Formula; Symmetry; System; Theory; Result
2H-LiTaS2; P63/mmc; metal: Li; r2SCAN; "reductive stability limit versus lithium metal 1.09 V; specific capacity for the first step of reduction by lithium 319 mAh/g; oxidation potential vs. Li metal 1.74 V; Qox (first step, Li extraction) 35 mAh/g"
ordered YBr0.5Cl2.5; Pm; metal: Li; r2SCAN+rVV10; "reductive stability limit versus lithium metal 0.82 V; specific capacity for the first step of reduction by lithium 25 mAh/g"